Simulation summary

According to r²SCAN, of the electrons alone, at long wavelengths, O6 Sb2 W1 [P21/c, No. 14] has a birefringence of 0.210 and a refractive index of 2.520. Experiment gives O6 Sb2 W1 (tungstibite, P21212) a refractive index of 2.285 (single crystal, at 589 nm, least principal value).

According to r²SCAN, of the electrons alone, at long wavelengths, Al3 Br1 Li4 O12 Si3 [P-43n, No. 218] has a birefringence of 0.000 and a refractive index of 1.558.

According to r²SCAN, of the electrons alone, Cl6 Ra2 Sr1 [P-3m1, No. 164] has a birefringence of 0.001 and a refractive index of 1.664.

At the r²SCAN, of the electrons alone level, TlAg5CdSe4 [Cm] shows a birefringence of 0.204 and a refractive index of 3.389.